Computed values

r²SCAN gives S substituting for Si at the (114)[1-10] symmetric tilt grain boundary in C11b WSi2 (substituting for Si 0.7 Å from the boundary plane, one solute atom per 0.82 nm²) (remark: not checked against measurements) a solute segregation energy, referenced to a substitutional site in bulk WSi2 (negative values favour segregation) of -0.96 eV.